DFT results

We ran HSE06 on Ru$_{5}$Cr (space group Cm) (remark: doubtful: it includes the strain energy of another functional's geometry) and found that its formation energy per atom is 0.22 eV per atom.
When a (001) thin film of InAg$_{5}$Au$_{6}$ (about 12 Å thick ({110} on the underlying tetragonal axes), with Hg for the outermost Au) is calculated with HISS, the theoretical band gap is 0.00 eV.
We ran PBEsol on a (110)-oriented surface of SnAg$_{4}$ (space group I4/m) (13.8 Å film) and found that its surface energy σ is 1.10 J m-2.
When Dy1 Ni2 Si2 (space group I4/mmm) is calculated with r2SCAN, the DOS near E$_{F}$ (about ±0.2 eV) is 1.656 states/eV per atom, the spin polarization around the Fermi energy is -64.89 % and the highest spin moment of any atom is 4.792 μ_B.
When a free-standing 2D crystal of Pb$_{4}$O$_{2}$SBr$_{2}$ (space group C2/m) (1 layer) is calculated with r²SCAN+rVV10, the conduction band minimum below the vacuum level is 3.57 eV.
We ran PBEsol on the (100) surface of CsRb4F5 (space group C2/m) (17.4 Å film) and found that its conduction band minimum below the vacuum level is 1.22 eV.
We ran PET-MAD-S 1.6 (machine-learned potential) on Sn$_{2}$Sc$_{6}$N (space group Fm-3m) and found that its formation energy per atom is -0.91 eV per atom.
We ran MS0 on a neutral Pd monovacancy (V$_{\mathrm{Pd}}$) (13-fold site) in Pd$_{3}$CrTi$_{4}$ (space group P4/mmm) (32-atom cell, from the pure elements) (remark: doubtful: it includes the strain energy of another functional's geometry) and found that its formation enthalpy is 2.58 eV.
When BiAu$_{2}$Sr$_{2}$ (space group P4/mbm) is calculated with LDA, the cell volume per atom is 27.0 Å³ per atom.
We ran LDA on a neutral Sn vacancy in Cu2SnS2Se (space group Cm) (36-atom cell, from the pure elements) (remark: doubtful: it includes the strain energy of another functional's geometry) and found that its formation enthalpy is 2.38 eV.
When a neutral Cu monovacancy (V$_{\mathrm{Cu}}$) in a sheet of CuAsO$_{2}$ (32-atom cell) is calculated with HSE06 (remark: doubtful), the vacuum work function is 5.58 eV.
When Al4N2PAs (space group P3m1) is calculated with HSE06, the DOS near E$_{F}$ (about ±0.2 eV) is 0.019 states/eV per atom.